{"formula": "HN(CH3)2 adsorbate on the N/Ti-terminated TiN(100) facet", "xc": "rev-vdW-DF2", "shortest bond from adsorbate N to surface Ti [Å]": 2.35, "C-N bond length within the adsorbate [Å]": 1.47}